DFT results

r²SCAN predicts that the (100) facet of sodium barium thorium fluoride (Na3Ba2Th3F18) [No. 229] (remark: may be polar) has a surface formation energy of 0.62 J/m². r²SCAN+rVV10 predicts that Rb9Ca5GaBr10F10 [No. 79] has a formation energy per atom of -2.79 eV per atom. r²SCAN predicts that titanium zinc nitride (Ti4ZnN2) [No. 63] has an elongation of the crystal's equilibrium form of 1.08, a Wulff shape flatness of 1.07, a fraction of the Wulff shape covered by the predominant {hkl} family of 48 %, an area-averaged γ of the equilibrium crystal shape (ECS) of 2.12 J/m², an E_f of a 5 nm nanoparticle of -1.068 eV per atom and an ECS sphericity of 0.91. r²SCAN predicts that the (10-14) facet of cerium zirconium carbide (CeZrC2) [No. 166] has a work function of 3.27 eV.